crystal  space group  method  relative energy of the ZrBeSi-type form [meV per atom]
CePtSb  F-43m  r²SCAN  4
half-Heusler RhSbZr  -  r²SCAN  370